Al3CrHf3Ge2 (P31m), neutral missing Hf atom (VHf), 27-atom supercell, elemental reference states
functional: vdW-DF-cx
remark: doubtful: it includes the strain energy of another functional's geometry
formation energy: 2.49 eV

AgPdO2(001) surface (P2/m), film 19.6 angstroms in thickness
functional: MS0
work function: 5.36 eV

ZrRhGe (Pnma), (010) surface, 8.0 Å film
functional: DFT-LDA
work function: 4.54 eV

MgCaN12 (F222)
functional: r2SCAN meta-GGA
bulk modulus: 59 GPa